Calculated properties

formula & space group & theory & remark & ω$_{max}$(Γ) [cm⁻¹] \\
\hline
YAgSSe & R-3m & DFT-PBEsol & without LO-TO splitting & 297 \\
Ag3Zn2F8 & C2/m & DFT-PBEsol & without LO-TO splitting & 422 \\
Cu$_{5}$Ge & Cmmm & PET-MAD-S 1.6 (machine-learned potential) & without LO-TO splitting & 225 \\
SnCdPbS$_{3}$ & P3m1 & PET-OMat-S (machine-learned potential) & without LO-TO splitting & 228 \\
Zn$_{3}$Ag$_{3}$Mg & P6$_{3}$/m & DFT-PBEsol & without LO-TO splitting & 257 \\
Zn$_{2}$Pd$_{5}$Mg & I4/mmm & PET-OMAD-S (machine-learned potential) & without LO-TO splitting & 260 \\
Re2STe3 & P-1 & PET-OMAD-S+D3(BJ) (machine-learned potential) & without LO-TO splitting & 415 \\
Al$_{3}$Ni$_{2}$CoZr$_{3}$ & P-62m & PET-OMat-S (machine-learned potential) & without LO-TO splitting & 324 \\
AgCoLa$_{2}$ & P2$_{1}$/m & PET-OMat-S (machine-learned potential) & doubtful: it relaxed to a cell whose proportions differ from the given one's by over 8%; without LO-TO splitting & 139 \\
MoHfN$_{2}$ & Pnma & DFT-PBEsol & without LO-TO splitting & 693 \\
In3GaN2As2 & Cm & DFT-PBEsol & without LO-TO splitting & 531 \\
Cd$_{2}$MgSTe$_{2}$ & Cm & PET-MAD-S 1.6 (machine-learned potential) & without LO-TO splitting & 330 \\
Ag2Cu7Al3 & Imm2 & EAM (force field) & without LO-TO splitting & 280 \\
BiZnSrSb & I4/mmm & DFT-PBEsol & without LO-TO splitting & 173 \\
Al$_{3}$Ga$_{2}$PdMg$_{3}$ & P-62m & PET-OMat-S (machine-learned potential) & without LO-TO splitting & 279 \\
AuIn2SnBi & P3m1 & DFT-PBEsol & without LO-TO splitting & 135 \\